First-principles data

Task: estimate the r2SCAN meta-GGA result for Ru substituting for Ir at the Σ5 (310)[001] symmetric tilt grain boundary in CsCl-type IrAl (substituting on the most compressed Ir site, one solute atom per 0.85 nm²) (remark: not checked against measurements).
Answer: solute binding energy relative to a substitutional site in bulk IrAl, negative if bound 0.30 eV